| compound | space group | system | method | remark | result |
|---|---|---|---|---|---|
| Nb$_2$C | P-3m1 | - | HSE06 hybrid DFT | - | N(E) within ~0.4 eV of E$_F$ 0.265 states/eV per atom |
| Sn$_4$CuAu$_2$Co | P2/m | - | HSE06 hybrid DFT | - | N(E) within ~0.4 eV of E$_F$ 0.350 states/eV per atom |
| Y3AsSb2 | Fmmm | - | HSE06 hybrid DFT | - | N(E) within ~0.4 eV of E$_F$ 0.084 states/eV per atom; Voigt–Reuss–Hill shear modulus 44.17 GPa; modulus of elasticity (Hill average) 109.0 GPa; ν (Hill average) 0.234; polycrystalline P-wave velocity 4.685 km/s; transverse wave speed c$_T$ in a polycrystalline solid 2.761 km/s |
| Cu$_2$BaSi | R-3m | lithium atom occupying a copper lattice site, 1 in 16 | r²SCAN+rVV10 | - | N(E) within ~0.4 eV of E$_F$ 0.400 states/eV per atom |
| InTi$_3$N | Cmmm | neutral indium-on-titanium antisite defect (15-fold site), 30-atom cell | HSE06 hybrid DFT | - | N(E) within ~0.4 eV of E$_F$ 0.471 states/eV per atom |
| CuPt$_3$Y$_2$Ge$_4$ | P-4m2 | - | r2SCAN meta-GGA | - | N(E) within ~0.4 eV of E$_F$ 0.395 states/eV per atom |
| BiY$_2$O$_2$ | I4/mmm | - | DFT-LDA | - | N(E) within ~0.4 eV of E$_F$ 0.136 states/eV per atom |
| MoW$_4$Nb$_2$Ta | Pmmm | - | N12 | - | N(E) within ~0.4 eV of E$_F$ 0.552 states/eV per atom |
| NbSr$_2$O$_4$ | I4/mmm | - | r2SCAN meta-GGA | - | N(E) within ~0.4 eV of E$_F$ 0.359 states/eV per atom |
| Fe$_{13}$Ge$_3$ | Pm-3m | - | r2SCAN meta-GGA | - | N(E) within ~0.4 eV of E$_F$ 0.648 states/eV per atom; DOS spin polarization near E$_F$ -44.86 %; largest local magnetic moment (spin contribution) 2.813 μB |
| PtRuO$_4$ | I4$_1$md | neutral platinum vacancy, 24-atom cell | MN15-L | - | N(E) within ~0.4 eV of E$_F$ 0.494 states/eV per atom |
| RuSn2 | I4/mcm | - | r2SCAN meta-GGA | - | N(E) within ~0.4 eV of E$_F$ 0.633 states/eV per atom |
| AuPd$_2$AgO$_4$ | P2/m | neutral palladium vacancy (4-fold site), 24-atom cell | DFT (PBEsol) | - | N(E) within ~0.4 eV of E$_F$ 0.463 states/eV per atom |
| Ni$_5$PdFe$_6$ | Cmmm | - | DFT (PBEsol) | - | N(E) within ~0.4 eV of E$_F$ 0.792 states/eV per atom; DOS spin polarization near E$_F$ -32.38 %; Voigt–Reuss–Hill shear modulus 99.69 GPa; modulus of elasticity (Hill average) 258.1 GPa; largest local magnetic moment (spin contribution) 2.717 μB; ν (Hill average) 0.294 |
| Ca2LaIr | Pnma | - | vdW-DF-cx | - | N(E) within ~0.4 eV of E$_F$ 0.795 states/eV per atom |
| Co$_2$Pu | Fd-3m | ruthenium atom occupying a cobalt lattice site, 6.25% Ru | DFT (PBEsol) | doubtful | N(E) within ~0.4 eV of E$_F$ 2.259 states/eV per atom; DOS spin polarization near E$_F$ 71.16 %; total spin moment m$_s$ of the cell 26.18 μB; largest local magnetic moment (spin contribution) 4.474 μB |
| InFe$_7$C$_2$ | Fm-3m | - | LAK | - | N(E) within ~0.4 eV of E$_F$ 0.604 states/eV per atom; DOS spin polarization near E$_F$ -61.21 %; largest local magnetic moment (spin contribution) 3.226 μB |
| B20 NiSi | P2$_1$3 | cobalt atom occupying a nickel lattice site, 1 in 16 | DFT-LDA | doubtful: the average over energy may be far from the value at the Fermi level itself, and can even change the other way | N(E) within ~0.4 eV of E$_F$ 0.356 states/eV per atom |
| Cu$_5$Ni$_3$ | Cmmm | - | r2SCAN meta-GGA | doubtful: the average over energy may be far from the value at the Fermi level itself, and can even change the other way | N(E) within ~0.4 eV of E$_F$ 1.018 states/eV per atom |
| Sn$_8$CuAu$_7$ | P-3m1 | - | r²SCAN+SOC | - | N(E) within ~0.4 eV of E$_F$ 0.339 states/eV per atom |
| Sc$_4$AsSeS$_2$ | Cmmm | - | DFT (PBEsol) | - | N(E) within ~0.4 eV of E$_F$ 0.477 states/eV per atom; mixing enthalpy with respect to Cmmm Sc$_4$AsSe$_3$ and Cmmm Sc$_4$AsS$_3$ 13.47 meV per atom |
| Cr$_{23}$C$_6$ | Fm-3m | - | HSE12s | - | N(E) within ~0.4 eV of E$_F$ 0.490 states/eV per atom |
| Ir$_4$TiLa$_2$Ge$_3$ | P-4m2 | - | DFT (PBEsol) | doubtful: the average over energy may be far from the value at the Fermi level itself, and can even change the other way | N(E) within ~0.4 eV of E$_F$ 0.660 states/eV per atom |
| Al$_3$Cu$_2$ | P-3m1 | cobalt atom occupying a copper lattice site, 1 in 12 | r2SCAN meta-GGA | - | N(E) within ~0.4 eV of E$_F$ 0.245 states/eV per atom |
| Ga$_2$Ir$_4$ScMg | P4/mmm | - | DFT (PBEsol) | - | N(E) within ~0.4 eV of E$_F$ 0.196 states/eV per atom; Voigt–Reuss–Hill shear modulus 101.9 GPa; modulus of elasticity (Hill average) 263.4 GPa; elastic stiffness c11 356.4 GPa; elastic stiffness c12 121.2 GPa; elastic stiffness c13 158.0 GPa |
| ZnRh$_4$Sc$_3$ | R-3m | lutetium atom occupying a scandium lattice site (14-fold site), 1 in 12 | TASK | doubtful: the k-mesh, or the interpolation on it, may be too coarse | N(E) within ~0.4 eV of E$_F$ 0.277 states/eV per atom |
| Zr$_5$HfSc$_2$N$_8$ | I4/mmm | - | N12 | - | N(E) within ~0.4 eV of E$_F$ 0.299 states/eV per atom; mixing enthalpy with respect to Pm-3m ScZr$_3$N$_4$ and Pm-3m ScHf$_3$N$_4$ -1.891 meV per atom |
| MoV | Pmmn | - | DFT-LDA | - | N(E) within ~0.4 eV of E$_F$ 0.820 states/eV per atom |
| RuVTa$_6$ | I4/mmm | - | r2SCAN meta-GGA | - | N(E) within ~0.4 eV of E$_F$ 0.945 states/eV per atom |
| omega-Ta | P6/mmm | - | LAK | - | N(E) within ~0.4 eV of E$_F$ 0.885 states/eV per atom |
| Hf3Ti2N5 | I4/mmm | - | DFT (PBEsol) | - | N(E) within ~0.4 eV of E$_F$ 0.387 states/eV per atom |
| SnIn$_4$Ag$_{15}$ | P4/mmm | - | BEEF-vdW | - | N(E) within ~0.4 eV of E$_F$ 0.303 states/eV per atom |